Simulation summary

## AgAlGe in F4̄3m, cubic
LDA results
V/N: 18.7 Å^3/atom